Simulation summary

When CdO₃Sn in #155 is calculated with SevenNet-0 (machine-learned potential), the lowest zone-centre optic mode frequency (negative when imaginary) is 78.31 1/cm.
When MgFeF4 in Cmmm is calculated with PBE, the near-Fermi-level density of states (DOS, window half-width ≈ 0.2 eV) is 0.576 states/eV per atom, the spin polarisation near the Fermi level is -100 % and the largest local magnetic moment (spin contribution) is 3.679 μ_B.
When ordered In₀.₂Ga₀.₈P in #160 (under 1.5 GPa) is calculated with PBEsol, the hole eff. mass (directional harmonic avg.) is 0.260 m_e.
We ran PBE on Al₂EuGa₂ in #139 (remark: doubtful) and found that its near-Fermi-level density of states (DOS, window half-width ≈ 0.2 eV) is 0.463 states/eV per atom and its spin polarisation near the Fermi level is 34.95 %.
We ran PBE on Mg₃P₂ in #224 (under biaxial strain of +0.75% in the (111) plane) and found that its ΔE vs. the undeformed cell is 0.930 meV/atom and its half-trace of the in-plane stress tensor (compression negative) is 0.903 GPa.
We ran PET-OMat-S (machine-learned potential) on D022 Al₃Ta (+2% [001] uniaxial strain) (remark: without LO-TO splitting) and found that its highest optical phonon frequency at Γ is 349 1/cm.
When GeSbSe₄Y in #119 is calculated with PBE, the ΔH_f is -0.73 eV atom⁻¹.
We ran rigid-ion Morse (force field) on CaO₃Sr₂ in #164 ((0001)-plane biaxial strain: +2.4%, cell clamped out of plane) (remark: without LO-TO splitting) and found that its highest optical phonon frequency at Γ is 473 1/cm.
Measurements on unstrained GaP (zincblende, F-43m) find an electron mass of 0.35 m_e. When zinc-blende GaP in #216 ((001)-plane biaxial strain: +2.4%, cell clamped out of plane) is calculated with PBE, the electron effective mass is 0.08 m_e.
We ran HSE06@PBE on F₆PtZn in #148 and found that its calculated VBM–CBM gap is 4.34 eV.
We ran r2SCAN on Hg₂MgSeTe₂ in #156 and found that its elastic constant C44 is 11.96 GPa, its ν (Hill average) is 0.357, its longitudinal wave speed c_L in a polycrystal is 3.040 km s⁻¹, its transverse elastic wave velocity in the polycrystal is 1.435 km s⁻¹ and its elastic Debye temperature θ_D is 150.2 K.
We ran LDA on a 2D sheet of Bi₃SbTe₆ (biaxial in-plane strain ε = +3.2%) and found that its ionization potential (IP) is 5.66 eV.
When GeSeSn₂Te₂ in #164 is calculated with r2SCAN (remark: doubtful: it includes the strain energy of another functional's geometry), the ΔH_f is -0.20 eV atom⁻¹.
We ran AM05 on GaInSTe in #69 (under 2 GPa) and found that its calculated VBM–CBM gap is 0.00 eV.
We ran AM05 on Bi₂CaO₆Sn in #148 (under biaxial strain of -1.5% in the (0001) plane) (remark: doubtful) and found that its hole eff. mass (directional harmonic avg.) is 5.138 m_e.
We ran LDA on SiTi in #129 (remark: doubtful) and found that its ⟨v_F⟩ is 2.642 10⁵ m/s.
When ClFNa₆O₈Te₂ in #225 is calculated with PBE+D4, the mean atomic volume is 17.4 Å³ per atom.
We ran MACE-MPA-0+D3(BJ) (machine-learned potential) on ordered SnS₁.₆Se₀.₄ in #164 (ordered P3̄m1 structure with 20% unlike-atom pairs) and found that its ΔH_f is -0.52 eV atom⁻¹.
We ran r2SCAN on PbZrO2Se in P4/mmm (at 3 GPa) and found that its mean atomic volume is 18.4 Å³ per atom.
We ran PBEsol on Al₂O₆SnSr in #155 (remark: doubtful) and found that its average distance from the Sn site to its 3 nearest neighbors is 2.040 Å.
We ran r2SCAN on Co₂Pd₃Si₁₀ in #139 (in the Co₂Ni₃Si₁₀ lattice) and found that its ⟨d_NN⟩ is 2.279 Å and its average distance from the Pd site to its 8 nearest neighbors is 2.360 Å.
We ran PBEsol on CrO₆W in #35 ([010], [001] shear strain component = +1.8%) and found that its calculated VBM–CBM gap is 0.86 eV.
When Si4GeSn3 in Cm (-2% uniaxial strain along [100]) is calculated with r2SCAN, the maximum distance from Si to its first-shell neighbors is 2.597 Å and the mean transverse normal strain is 0.436 %.
When GeSi₃TaZr₃ in #6 is calculated with PBEsol, the mean atomic volume is 16.9 Å³ per atom.
When MnO₂Zn in #156 is calculated with PBE, the magnetic moment is 1.24 μ_B/atom.
When ice XI (H₂O) is calculated with PBE+D4 (remark: doubtful: it includes the strain energy of another functional's geometry), the structural energy difference relative to the C2221 form is -41.01 meV/atom.
We ran PET-OMat-S (machine-learned potential) on BiIn in #216 (under biaxial strain of +3% in the (110) plane) and found that its ΔE vs. the undeformed cell is 11.35 meV/atom and its half-trace of the in-plane stress tensor (compression negative) is 1.525 GPa.
When LiInCl4 in R-3m is calculated with PET-OMat-S+D3(BJ) (machine-learned potential), the elastic constant C11 is 36.52 GPa, the elastic constant C12 is 36.90 GPa, the elastic constant C13 is 28.32 GPa, the elastic constant C33 is 36.82 GPa and the elastic constant C44 is 21.65 GPa.
When MoSe₂Te₂W in #187 is calculated with HSEsol, the calculated VBM–CBM gap is 0.87 eV.
As measured, unstrained CdS (sphalerite, F-43m) has a band gap of 2.4 eV. We ran HSE06@PBE on CdS in P63mc (+1% biaxial strain in the (10-10) plane) and found that its calculated minimum direct energy gap is 1.978 eV.
We ran PBE on marcasite FeS₂ in #58 ((001)-plane biaxial strain: +3%, cell clamped out of plane) and found that its calculated minimum direct energy gap is 0.913 eV.
When CuLa₂P₂Se in #187 is calculated with PBEsol, the near-Fermi-level density of states (DOS, window half-width ≈ 0.2 eV) is 0.825 states/eV per atom.